Computed values

Compound	System	Method	Remark	E/atom above the bulk metal [eV]	per-atom atomization energy of the supported cluster, to free atoms and the bare surface [eV]	Fragmentation energy, N → 3 + 2 atoms, both fragments adsorbed [eV]
5-atom Cu cluster adsorbed on H-passivated Si(100)-2×1, one H bonded to every dimer atom	lowest form found, unreacted with the surface	r²SCAN+rVV10	this method missed its lab check; rests on an intact structure that is metastable against reacting with the surface	1.29	2.84	1.17